Simulation summary

crystal & space group & functional & remark & direction-averaged hole mass mh (harmonic mean) [mₑ] \\
\hline
Ga4Ta3NbO16 & C2 & SG4 & doubtful & 2.133 \\